Simulation summary

r2SCAN+rVV10 gives the etch step (*O)2SiF2 + HCl(g) + NH3(g) → (*O)SiClF2 + *OH + NH3(g) (HCl breaking the Si-O back bond, with NH3 as the proton's relay; once the site has reacted with 1 HF) on α-cristobalite SiO2(101) with 4.9 single silanols per nm² (1.63 nm² cell) (remark: not checked against measurements; a better way to the gas may need less) an E<sub>des</sub> of the gaseous product of 0.76 eV.